Calculated properties

orthorhombic Ir$_{4}$FeRu [Pmmm, orthorhombic], (110) surface, 4.4 Å film / PBEsol / mean nearest-neighbour distance 2.558 Å / extent of the slab's atomic coordinates along the surface normal 2.094 Å / shortest nearest-neighbor distance 2.515 Å
hexagonal Ga$_{2}$ZnIr$_{3}$Mg$_{3}$ [P$\bar{6}$2m, hexagonal], Ag substituting for Ir, 1 in 9 / LDA (remark: doubtful: it includes the strain energy of another functional's geometry) / energy of substitution 0.91 eV
tetragonal Al$_{4}$MoTi [I$\bar{4}$m2, tetragonal] / HISS / electronic DOS in a window of about ±0.4 eV centered on the Fermi energy 0.282 states/eV per atom
rhombohedral FePtO$_{2}$ [R$\bar{3}$m, rhombohedral], (11$\bar{2}$0) surface, 5.6 Å film / HSE06 (remark: doubtful) / computed energy band gap 0.67 eV
trigonal IrNa$_{2}$F$_{6}$ [P$\bar{3}$1m, trigonal] / PBEsol / electronic DOS in a window of about ±0.4 eV centered on the Fermi energy 0.572 states/eV per atom / spin polarization near E$_{F}$ -58.97 % / largest local magnetic moment (spin contribution) 0.553 μB
HgGa4As4S [R3m], (11-20) surface, 8.0 Å film / r²SCAN+rVV10 / ionization energy 5.46 eV
monoclinic Al$_{5}$Fe [P2$_{1}$/m, monoclinic], neutral native Fe interstitial, 36-atom cell / SG4 / electronic DOS in a window of about ±0.4 eV centered on the Fermi energy 0.431 states/eV per atom
BaPtSi3 [I4mm], Au substituting for Pt, 1 in 5 / PET-OMat-S (machine-learned potential) / energy of substitution 1.15 eV
ScIr2Ga4 [R-3m], neutral Ga vacancy (11-fold site), 49-atom cell / HSE12s / electronic DOS in a window of about ±0.4 eV centered on the Fermi energy 0.356 states/eV per atom
monoclinic Ir$_{4}$Ta$_{2}$ScYSb$_{4}$ [Pm, monoclinic] / HSE06 / ΔE$_{f}$ -1.01 eV per atom
BaRh2P2 [I4/mmm] / SCAN / electronic DOS in a window of about ±0.4 eV centered on the Fermi energy 0.637 states/eV per atom
Ti$_{4}$CSb$_{2}$, (001) surface slab, about 14 Å thick (on the ordered crystal's own axes), with V for the outermost Ti / r²SCAN / electronic DOS in a window of about ±0.2 eV centered on the Fermi energy 0.666 states/eV per atom / spin polarization near E$_{F}$ -4.10 % / largest local magnetic moment (spin contribution) 2.040 μB
marrite (PbAgAsS$_{3}$), (001) surface, 3.6 Å film / HSE06 / surface energy per unit area 0.15 J/m^2
BaSr8MgLa2 [Imm2] / PBEsol / V/N 45.5 Å³/atom
orthorhombic InWO$_{4}$ [Cmmm, orthorhombic] / BEEF-vdW (remark: doubtful: it includes the strain energy of another functional's geometry) / ΔE$_{f}$ -1.79 eV per atom
AgCuO2 [P21/c], (001) surface, 12.0 Å film / LDA / E$_{vac}$ − E$_{F}$ 5.86 eV
Ti4Nb4Rh [I4/mmm] / r²SCAN / cell length a 9.730 Å / length of lattice vector c 3.204 Å
rhombohedral Bi$_{2}$PtSe [R$\bar{3}$m, rhombohedral], Te substituting for Se, 1 in 7 / PET-OMat-S (machine-learned potential) (remark: doubtful: it relaxed to a cell whose proportions differ from the given one's by over 8%) / energy of substitution 0.32 eV
tetragonal Cu$_{7}$Co [I4/mmm, tetragonal] / r²SCAN / electronic DOS in a window of about ±0.4 eV centered on the Fermi energy 0.348 states/eV per atom / largest local magnetic moment (spin contribution) 1.881 μB
Nb5V [C2/m] / LDA / electronic DOS in a window of about ±0.2 eV centered on the Fermi energy 1.556 states/eV per atom
orthorhombic ordered AlP$_{0.4}$As$_{0.2}$Sb$_{0.4}$ [Imm2, orthorhombic] / HISS+SOC / electron effective mass 0.33 m₀
trigonal In$_{2}$Au$_{3}$PdCa$_{2}$ [P3m1, trigonal], Ba substituting for Ca (14-fold site), 1 in 8 / PBEsol / electronic DOS in a window of about ±0.4 eV centered on the Fermi energy 0.428 states/eV per atom
cubic ordered V$_{6}$MoSi$_{0.5}$Ge$_{0.5}$ [Fm$\bar{3}$, cubic] / PBEsol / V/N 13.3 Å³/atom
Pt2AgSe4 [P2/m], neutral Pt vacancy (site 2 of 3), 28-atom cell, from the pure elements / PET-OMat-S (machine-learned potential) / E$_{form}$ 1.68 eV
monoclinic VSrSi$_{2}$O$_{7}$ [P2$_{1}$/m, monoclinic] / CAM-B3LYP / computed largest gap near E$_{F}$ 7.819 eV / computed HOMO-LUMO energy gap ΔE$_{HL}$ 7.819 eV / largest local magnetic moment (spin contribution) 0.789 μB
Sn4SbAs2 [I-42m], (101) surface, 15.7 Å film / PBEsol / surface energy per unit area 0.50 J/m^2
monoclinic PtTi$_{3}$Si$_{4}$ [Pm, monoclinic], neutral Ti vacancy defect (site 2 of 3), 32-atom cell / HISS / electronic DOS in a window of about ±0.4 eV centered on the Fermi energy 0.364 states/eV per atom
Sc2InSe [R-3m], Ge substituting for In, 1 in 7 / PET-OMat-S (machine-learned potential) / energy of substitution -0.67 eV
ScO2 [C2/m], (010) surface, 5.0 Å film / PBEsol / surface energy per unit area 1.53 J/m^2
tetragonal Ni$_{4}$Pd$_{3}$Co [I4/mmm, tetragonal] / SevenNet-l3i5 (machine-learned potential) / V/N 12.7 Å³/atom
tetragonal PdRbCsH$_{4}$ [P$\bar{4}$n2, tetragonal] / BLYP / ΔE$_{f}$ -0.45 eV per atom
rhombohedral CuK$_{2}$Rb$_{3}$As$_{2}$ [R$\bar{3}$m, rhombohedral] / HSE06 / mass per unit volume 3.402 g cm⁻³ / mean nearest-neighbour distance 3.070 Å / cell length a 5.866 Å / length of lattice vector c 26.93 Å / mean nearest-neighbour (NN) separation for arsenic 2.345 Å